DFT results

Al6Se5S, sheet / r2SCAN / electron affinity 3.79 eV
Ba3Sr2Cr5O14 [P-3m1] / PBE+U / largest atomic spin magnetic moment 2.860 μB
ordered Sn0.4Si0.6 [Cm], biaxially strained by +2% in the (001) plane / PBEsol (remark: doubtful: the gap is so narrow that the bands may be crossed or inverted) / calculated energy gap 0.07 eV
HfSnSi2O8 [I-4m2] / r2SCAN / volume per atom 10.7 Å³/atom
NbSiCSn [P3m1] / rVV10 / E_form 0.54 eV atom⁻¹
LiPb2LaTi4O12 [I4/mmm] / SevenNet-l3i5 (machine-learned potential) (remark: without LO-TO splitting) / maximum zone-center phonon frequency (no LO-TO splitting) 817 1/cm
Hf2CN [R-3m], +1% biaxial strain in the (0001) plane / LDA+SOC / calculated energy gap 0.00 eV
Ga3AlPAs3 [Cm], +2.4% biaxial strain in the (010) plane / GLLB-SC / calculated energy gap 1.22 eV
Y2ScInN4 [P2/m] / PBEsol / E_form -1.40 eV atom⁻¹
SrTiO3 [P4mm] / PBEsol / lowest q = 0 optical phonon frequency ν_opt (minus sign if imaginary) -29.49 1/cm / one-third of the trace of the high-frequency dielectric tensor 6.271 / mean long-wavelength refractive index 2.504 [observed: SrTiO3 (Pm-3m): refractive index = 2.49; SrTiO3 (perovskite, Pm-3m): electronic permittivity = 5.2]
TaW [Cmmm], -4.5% uniaxial strain along [010] / PBEsol / volume per atom 16.3 Å³/atom
GeZr3O8 [C222] / PBE / E_form -2.90 eV atom⁻¹
WMoSTe3 [P3m1], biaxially strained by -2.4% in the (0001) plane / r2SCAN / average electron effective mass 0.48 m0
InGaO3 [C2/m], under an applied pressure of 8 GPa / r2SCAN / average electron effective mass 0.23 m0
Ge4SSeTe2, 2D sheet, biaxial strain ε∥ = +1% / HSE06@PBE / electron affinity 3.55 eV
InGa6Sb7 [R3m], +2% uniaxial strain along [11-20] / r2SCAN / strain-induced change in total energy 2.834 meV/atom / uniaxial normal stress (compression negative) 1.542 GPa
LaBiSc2O6 [P3m1], at 5 GPa / PBE / volumetric strain -4.357 %
MgAg4Sn [F-43m] / r2SCAN (remark: doubtful: it includes the strain energy of another functional's geometry) / E_form 0.01 eV atom⁻¹
La2NiS4 [I4/mmm], -3% uniaxial deformation along [001] / r2SCAN / magnetic moment per atom 0.16 μ_B/atom
ordered Ge1.5Si1.5N4 [P-6], biaxially strained by -2% in the (0001) plane / HSE06@PBE / calculated lowest direct band-gap energy E_dir 5.007 eV
CdO, 2D sheet / PBE / work function 4.41 eV
Ru3MnO8 [C2/m], biaxially strained by +3% in the (001) plane / PET-OMat-S (machine-learned potential) / volume per atom 10.9 Å³/atom
SrScFeMnO6 [R3] / PBE / E_form -2.23 eV atom⁻¹
Cs2CoZn2O4 [C2/c] / r2SCAN / largest atomic spin magnetic moment 2.570 μB
MoSi [P2_13] / PET-OMat-S (machine-learned potential) / E_form -0.36 eV atom⁻¹
cubic ReO3, +1% uniaxial deformation along [001] / PBEsol / mean Fermi speed 8.538 10⁵ m/s / strain-induced change in total energy 2.421 meV/atom / uniaxial normal stress (compression negative) 6.154 GPa
Zr4Mo2ON [P-3m1] / PBEsol / calculated energy gap 0.00 eV
WGe2SiO8 [Cmm2] / PET-OMat-S (machine-learned potential) / lowest q = 0 optical phonon frequency ν_opt (minus sign if imaginary) 152.5 1/cm
Au / revPBE / incompressibility 125 GPa [observed: bulk modulus = 166 GPa (approximate)]
In2GaAlO6 [Cm] / r2SCAN (remark: doubtful: it includes the strain energy of another functional's geometry) / E_form -2.18 eV atom⁻¹
ordered Mo0.5W0.5S2 [P-6m2], biaxially strained by -2% in the (0001) plane / PBE+D3(BJ) / lowest q = 0 optical phonon frequency ν_opt (minus sign if imaginary) 34.62 1/cm
InAgO [P4/mmm] / MACE-MPA-0 (machine-learned potential) (remark: without LO-TO splitting) / maximum zone-center phonon frequency (no LO-TO splitting) 248 1/cm